First-principles data

According to PBE+D3(BJ), ZrPtSSe3 (P3m1) has a volume of 21.8 Å³/atom.